DFT results

rev-vdW-DF2//r2SCAN+rVV10 predicts that HfCl4 adsorbed on a full inhibitor layer of phenylphosphonic acid (bound by PhPO3H2 + OH* → PC6H5O3* + H* + H2O; 3.3 per nm²) on a-HfO2 (6.7 OH/nm²) (simulation cell cross-section 1.19 nm²) (remark: not checked against measurements; includes a rearrangement of the surface; it binds more strongly between the inhibitors; one patch of a glass that a learned potential made) has a non-dissociative adsorption energy (negative if bound) of -0.84 eV.